First-principles data

We ran DFT (PBEsol) on Cd3 Cs2 Mg1 P4 Rb2 [Fmm2] (remark: doubtful) and found that its direction-averaged optical dielectric constant is 8.201 and its zero-frequency electronic refractive index (directional average) is 2.864. When Al2GeSe [I-42d] (+1% biaxial strain in the (001) plane) is calculated with DFT (PBEsol) (remark: doubtful), the direction-averaged optical dielectric constant is 11.11 and the zero-frequency electronic refractive index (directional average) is 3.332. We ran DFT (PBEsol) on Ag1 Br3 Fr2 I3 Lu1 [Fmm2] and found that its direction-averaged optical dielectric constant is 4.302 and its zero-frequency electronic refractive index (directional average) is 2.074. When RbVOBr3Cl [P1] is calculated with DFT (PBEsol) (remark: doubtful), the direction-averaged optical dielectric constant is 4.500 and the zero-frequency electronic refractive index (directional average) is 2.121. When Mg1 Na2 Se4 Zr1 [P2/m] (+0.5% isotropic strain within the (010) plane) is calculated with DFT (PBEsol) (remark: doubtful), the direction-averaged optical dielectric constant is 8.144 and the zero-frequency electronic refractive index (directional average) is 2.854. We ran BLYP on Ag2 O4 U1 [I4/mmm] and found that its direction-averaged optical dielectric constant is 6.019 and its zero-frequency electronic refractive index (directional average) is 2.453. We ran r2SCAN+D4 on Be1 Mg3 S4 [P-43m] and found that its direction-averaged optical dielectric constant is 4.060, its zero-frequency electronic refractive index (directional average) is 2.015 and its birefringence (ne − no) is 0.000. When Ca3 S8 Sn1 Sr3 [R-3m] is calculated with DFT (PBEsol) (remark: doubtful), the direction-averaged optical dielectric constant is 5.104 and the zero-frequency electronic refractive index (directional average) is 2.259. We ran DFT (PBEsol) on Ge1 H1 K1 O2 [Cmcm] and found that its direction-averaged optical dielectric constant is 2.286 and its zero-frequency electronic refractive index (directional average) is 1.512. We ran r2SCAN meta-GGA on SnC (tin carbide) [R3m] (remark: doubtful) and found that its direction-averaged optical dielectric constant is 9.417 and its zero-frequency electronic refractive index (directional average) is 3.069. When Cd3 Mg2 Se5 [I-4m2] is calculated with DFT (PBEsol) (remark: doubtful), the direction-averaged optical dielectric constant is 6.300 and the zero-frequency electronic refractive index (directional average) is 2.510. When ilmenite sodium niobium oxide is calculated with r2SCAN+D3(BJ)-ATM, the direction-averaged optical dielectric constant is 3.765, the zero-frequency electronic refractive index (directional average) is 1.940 and the birefringence (ne − no) is -0.385. When Cd1 Mg1 S1 Se1 [P3m1] (1 GPa) is calculated with DFT (PBEsol) (remark: doubtful), the direction-averaged optical dielectric constant is 5.483 and the zero-frequency electronic refractive index (directional average) is 2.342. We ran DFT (PBEsol) on Ba1 N2 Zr1 [P4/nmm] (8 GPa) (remark: doubtful) and found that its direction-averaged optical dielectric constant is 8.580 and its zero-frequency electronic refractive index (directional average) is 2.929. We ran DFT (PBEsol) on Br1 Cl3 Cs1 O1 Ta1 [P1] and found that its direction-averaged optical dielectric constant is 3.485 and its zero-frequency electronic refractive index (directional average) is 1.867. We ran DFT (PBEsol) on chalcopyrite MgSiAs2 [I-42d] (at 0.5 GPa) (remark: doubtful) and found that its direction-averaged optical dielectric constant is 10.25 and its zero-frequency electronic refractive index (directional average) is 3.201.